Computed values

1. decomposition of adsorbed cyclo[CH(SiH2)CHCHCHCH] to adsorbed cyclo[CH(SiH)CHCHCHCH] and adsorbed H on Si-terminated tetragonal MoSi2(112): rev-vdW-DF2 (remark: the saddle has no imaginary mode on a rigid slab) Si-H bond length in the transition state (breaking bond) 2.22 angstrom, q_Bader(ads) at the TS -1.48 e, ZPE correction to the forward barrier -0.03 eV
2. adsorbed Si2H6 + adsorbed F → adsorbed SiH3SiH2 + adsorbed HF on Si-terminated tetragonal WSi2(112): rev-vdW-DF2 Si-H bond length in the transition state (breaking bond) 1.84 angstrom, TS H···F distance (bond formation) 1.26 angstrom, TS imaginary mode frequency with a frozen slab (absolute value) 1063 cm⁻¹, q_Bader(ads) at the TS -0.51 e, ZPE correction to the forward barrier -0.10 eV